Calculated properties

We ran r2SCAN meta-GGA on the (010) orthorhombic WPt3 surface (space group Pmmn, orthorhombic) and found that its work function Φ is 5.37 eV.
We ran r2SCAN+rVV10 on tetragonal ordered Sr0.2Ca0.8NiBN (space group P4/n, tetragonal) and found that its heat of formation is -0.97 eV/atom.
When rhombohedral GaCr(BO3)2 (space group R-3, rhombohedral) is calculated with r2SCAN meta-GGA, the calculated E_gap is 3.20 eV.
When the (10-10) hexagonal Nb3W2Si3C surface (space group P63/mcm, hexagonal) is calculated with r2SCAN+rVV10, the work function Φ is 4.87 eV.
We ran r2SCAN+rVV10 on monoclinic Ag2MgSn2Cl8 (space group C2/m, monoclinic) and found that its theoretical density is 3.82 g/cm^3, its decomposition energy (negative if stable) is 55 meV atom⁻¹ and its energy of cohesion is 3.20 eV/atom.
When CsSi (space group I-42m) is calculated with HSE06 hybrid DFT, the calculated E_gap is 1.80 eV.
When Ba3Ga3VSi2O14 (space group P321) is calculated with DFT (PBEsol), the calculated minimum direct band gap is 1.97 eV.
When KGaTe2 (space group I4/mcm) is calculated with HSE06 hybrid DFT, the calculated E_gap is 1.47 eV.
We ran r2SCAN+rVV10 on YBiIn2S6 (space group Pmn21) and found that its volume is 23.3 A^3/atom.
When monoclinic NaH2PO4 (space group P21/c, monoclinic) is calculated with PET-MAD corrected by r2SCAN, by classical dynamics (remark: an upper limit), the log10 Na self-diffusivity (or upper limit) in MD simulations with a DFT-corrected force field at T = 600 K and 2% Na-site vacancy concentration is -7.15 cm²/s and the log σ_ion (or upper bound) for Na at T = 600 K and 2% Na-site vacancy concentration is -2.60 log₁₀ of S/cm.
When cubic BaSrPt (space group F-43m, cubic) is calculated with r2SCAN+rVV10, the volume is 34.9 A^3/atom.
We ran HSE06 hybrid DFT on trigonal K3V5O14 (space group P31m, trigonal) and found that its calculated E_gap is 3.53 eV.
We ran r2SCAN meta-GGA on IrB2H (space group P2/c) and found that its volume is 10.7 A^3/atom.
We ran r2SCAN+rVV10 on ZnTe (space group F-43m) and found that its theoretical density is 5.70 g/cm^3, its decomposition energy (negative if stable) is -363 meV atom⁻¹ and its energy of cohesion is 2.63 eV/atom. As measured, it has a density of 5.668 g/cm³ (sphalerite) and a cohesive energy of 2.4 eV per atom.
We ran HSE06 hybrid DFT on BaB6 (space group Pm-3m) and found that its calculated E_gap is 0.36 eV.
We ran r2SCAN meta-GGA on the (130) monoclinic Cu7TiTa7TcN16 surface (space group C2/m, monoclinic) and found that its E_surf is 1.15 J m-2.